Calculated properties

DFT-LDA gives CdIn2SiO6 [R-3] a volume of 11.0 Å³/atom.